Computed values

Calculations on Ba2InTe4 (P21/m, No. 11) (+3% (001) biaxial strain) with DFT (PBEsol) yield an atomic volume of 37.8 Å^3/atom. With DFT (PBEsol), we obtain for MnAu9Cu2 (P4/mmm) an atomic volume of 16.2 Å^3/atom.